Ni₆AgSb [P6̄m2], lattice fixed to that of Ni₆InSb by PBEsol+SOC => mean density of states in a window of roughly ±0.2 eV centred on EF 1.368 states/eV per atom, maximum local spin moment 0.176 μ_B, largest absolute orbital contribution to an atom's magnetic moment 0.017 μ_B